Calculated properties

r²SCAN predicts that Ba2 Na1 S4 Si1 Sr2 (I-4) has a bulk modulus K of 40 GPa.